DFT results

| compound | space group | theory | mean distance from the Hg site to its first shell of neighbours [Å] |
|---|---|---|---|
| barium mercury antimonide (BaHg4Sb2) | C2/m, No. 12 | DFT-PBEsol | 3.065 |